DFT results

VCa$_{2}$N$_{3}$ (space group No. 36) by HSE06 → lattice parameter along the a axis 10.96 Å, unit-cell parameter b 6.370 Å, c lattice constant 5.151 Å
Mg6MnO8 (space group Fm-3m) by HSE06 → lattice parameter along the a axis 8.359 Å [experimental value: a = 8.38 Å (ordered defect NaCl superlattice, cubic)]
ordered Mg$_{0.125}$Cd$_{0.125}$Hg$_{0.75}$S (space group No. 111) by HSE06 → lattice parameter along the a axis 5.885 Å, c lattice constant 11.77 Å
La6SbTe3S2 (space group C2/m) by r2SCAN → lattice parameter along the a axis 7.662 Å, unit-cell parameter b 13.27 Å, c lattice constant 7.851 Å, ρ 6.173 g/cc, ⟨d$_{NN}$⟩ 3.057 Å, conventional unit-cell parameter β 109.0 deg
NbAlO$_{4}$ (space group No. 3), point defect Ta$_\text{Nb}$ (site 2 of 2), 8.33% Ta-doped by r2SCAN → lattice parameter along the a axis 5.924 Å, unit-cell parameter b 5.330 Å, c lattice constant 9.631 Å, doped-site bond distance d$_{avg}$, averaged over the 4 nearest neighbours 1.845 Å, change in average atomic volume -0.012 %
ZnKP, (11$\bar{2}$0) surface slab, ca. 8 Å thick by PBEsol → lattice parameter along the a axis 6.997 Å, unit-cell parameter b 10.03 Å, ⟨d$_{NN}$⟩ 2.541 Å, separation of the outermost nuclei along the surface normal 6.763 Å
In3Se4 (space group R-3m), Re substituting for In (3-fold site), 1 in 12 by rVV10 → lattice parameter along the a axis 4.100 Å, c lattice constant 37.68 Å, doped-site bond distance d$_{avg}$, averaged over the 3 nearest neighbours 2.515 Å, change in average atomic volume -1.351 %
W$_{3}$TaS$_{7}$Te (space group No. 156), point defect I$_\text{S}$ (site 4 of 7), 1/28 substitution by r2SCAN+D3(BJ) → lattice parameter along the a axis 3.258 Å, c lattice constant 25.36 Å, doped-site bond distance d$_{avg}$, averaged over the 3 nearest neighbours 2.792 Å, change in average atomic volume 1.507 %
SnCdO$_{3}$ (space group No. 161) by HSE06 → lattice parameter along the a axis 5.515 Å, c lattice constant 14.06 Å, ρ 7.509 g/cc, ⟨d$_{NN}$⟩ 2.078 Å, shortest nearest-neighbor distance 2.046 Å [experimental value: SnCdO3 (perovskite type, Pnma): density 7.615 g/cm³ (X-ray cell volume)]
chalcostibite CuSbS$_{2}$, point defect C$_\text{S}$ (3-fold site), 12.5% C-doped by r2SCAN → lattice parameter along the a axis 6.057 Å, unit-cell parameter b 3.666 Å, c lattice constant 14.43 Å
Au$_{14}$MnGe (space group No. 38) by r2SCAN → lattice parameter along the a axis 9.392 Å, unit-cell parameter b 5.856 Å, c lattice constant 10.17 Å
ordered Hf$_{0.5}$Zr$_{0.25}$Ti$_{0.25}$Se$_{2}$, point defect Cl$_\text{Se}$ (site 2 of 4) in a sheet, 1/16 substitution by r2SCAN → lattice parameter along the a axis 6.453 Å, unit-cell parameter b 7.436 Å, separation of the outermost nuclei along the surface normal 3.193 Å, doped-site bond distance d$_{avg}$, averaged over the 3 nearest neighbours 2.694 Å, per-atom area change ΔA/A$_{0}$ -0.562 %
MnYSiN, (100) surface slab, roughly 7 angstroms thick, using the ordered phase's crystallographic axes by PBEsol → lattice parameter along the a axis 3.605 Å, unit-cell parameter b 8.397 Å, ⟨d$_{NN}$⟩ 2.033 Å, separation of the outermost nuclei along the surface normal 5.824 Å
SiSTe (space group P-1), Sb substituting for Si, 1 in 12 by rev-vdW-DF2 → lattice parameter along the a axis 6.736 Å, unit-cell parameter b 7.443 Å, c lattice constant 7.665 Å, doped-site bond distance d$_{avg}$, averaged over the 2 nearest neighbours 2.619 Å, change in average atomic volume 0.046 %
CdHgZn3Te5 (space group P1) by r2SCAN → lattice parameter along the a axis 4.434 Å, unit-cell parameter b 6.317 Å, c lattice constant 11.75 Å
VZr$_{2}$Se$_{6}$ (space group No. 148) by r2SCAN+D3(BJ) → lattice parameter along the a axis 6.354 Å, c lattice constant 18.20 Å, ρ 5.537 g/cc, ⟨d$_{NN}$⟩ 2.580 Å, average distance between Zr and its 6 nearest neighbours 2.669 Å
ordered Ta$_{0.75}$Nb$_{0.25}$Co$_{2}$ (space group No. 115) by r2SCAN → lattice parameter along the a axis 4.779 Å, c lattice constant 6.762 Å
Al$_{3}$ZnSc$_{3}$Si$_{2}$ (space group No. 189), point defect Au$_\text{Zn}$, 16.7% Au-doped by r2SCAN → lattice parameter along the a axis 6.722 Å, c lattice constant 3.956 Å, doped-site bond distance d$_{avg}$, averaged over the 9 nearest neighbours 2.672 Å, change in average atomic volume 0.433 %
BeK$_{2}$GeTe$_{4}$ (space group No. 82) by HSE06 → lattice parameter along the a axis 7.720 Å, c lattice constant 9.139 Å
GeS$_{2}$ (space group No. 137), point defect C$_\text{Ge}$, 1/8 substitution by r2SCAN+D3(BJ) → lattice parameter along the a axis 3.415 Å, c lattice constant 11.02 Å, doped-site bond distance d$_{avg}$, averaged over the 4 nearest neighbours 1.887 Å, change in average atomic volume -3.398 %
RhNaS$_{2}$ (space group No. 164) by HSE06 → lattice parameter along the a axis 3.583 Å, c lattice constant 6.364 Å, ρ 4.459 g/cc, ⟨d$_{NN}$⟩ 2.508 Å, shortest nearest-neighbor distance 2.387 Å
Hf$_{7}$C$_{2}$N$_{5}$ (space group No. 139), point defect Ti$_\text{Hf}$ (site 3 of 4), 7.14% Ti-doped by r2SCAN → lattice parameter along the a axis 3.207 Å, c lattice constant 31.92 Å, doped-site bond distance d$_{avg}$, averaged over the 6 nearest neighbours 2.280 Å, change in average atomic volume -1.083 %
Al$_{3}$PSb$_{2}$ (space group No. 156) by r2SCAN → lattice parameter along the a axis 4.203 Å, c lattice constant 20.64 Å
wurtzite BP, point defect Sn$_\text{B}$, 1/36 substitution by r2SCAN → lattice parameter along the a axis 3.221 Å, c lattice constant 5.330 Å, doped-site bond distance d$_{avg}$, averaged over the 4 nearest neighbours 2.334 Å, change in average atomic volume 2.575 %
BaAs$_{2}$O$_{6}$ (space group No. 15), point defect Sb$_\text{As}$ (6-fold site), 1/8 substitution by HSE06 → lattice parameter along the a axis 7.420 Å, unit-cell parameter b 18.00 Å, c lattice constant 5.092 Å, doped-site bond distance d$_{avg}$, averaged over the 6 nearest neighbours 1.988 Å, change in average atomic volume 2.355 %
ordered In$_{0.5}$Ga$_{0.5}$BAs$_{2}$ (space group No. 1), point defect Si$_\text{Ga}$, 1/4 substitution by r2SCAN → lattice parameter along the a axis 3.703 Å, unit-cell parameter b 6.406 Å, c lattice constant 6.754 Å, doped-site bond distance d$_{avg}$, averaged over the 4 nearest neighbours 2.428 Å, change in average atomic volume -0.253 %
AlCoVTi (space group No. 216) by r2SCAN → lattice parameter along the a axis 6.008 Å, ρ 5.658 g/cc, ⟨d$_{NN}$⟩ 2.602 Å, shortest nearest-neighbor distance 2.602 Å
Sc$_{7}$Si$_{2}$Te$_{2}$ (space group No. 44), point defect P$_\text{Te}$ (7-fold site), 1/6 substitution by r2SCAN → lattice parameter along the a axis 3.988 Å, unit-cell parameter b 13.63 Å, c lattice constant 8.793 Å, doped-site bond distance d$_{avg}$, averaged over the 7 nearest neighbours 2.771 Å, change in average atomic volume -1.890 %
Hf$_{4}$CN$_{2}$ (space group No. 119), point defect B$_\text{N}$ (site 1 of 2), 1/10 substitution by r2SCAN → lattice parameter along the a axis 4.559 Å, c lattice constant 9.176 Å, doped-site bond distance d$_{avg}$, averaged over the 6 nearest neighbours 2.314 Å, change in average atomic volume 1.192 %
Rh$_{2}$LaSi$_{2}$N (space group No. 139), point defect F$_\text{N}$, 1/5 substitution by r2SCAN → lattice parameter along the a axis 4.076 Å, c lattice constant 11.60 Å, doped-site bond distance d$_{avg}$, averaged over the 2 nearest neighbours 2.289 Å, change in average atomic volume 1.245 %
Ni$_{3}$Ru$_{4}$Ir (space group No. 10) by r2SCAN → lattice parameter along the a axis 4.489 Å, unit-cell parameter b 2.638 Å, c lattice constant 8.661 Å, ρ 12.68 g/cc, ⟨d$_{NN}$⟩ 2.586 Å, average distance between Ir and its 12 nearest neighbours 2.619 Å
AlGa$_{4}$Co (space group No. 140), point defect Sn$_\text{Al}$, 1/4 substitution by r2SCAN → lattice parameter along the a axis 6.320 Å, c lattice constant 9.497 Å, doped-site bond distance d$_{avg}$, averaged over the 2 nearest neighbours 2.441 Å, change in average atomic volume 3.049 %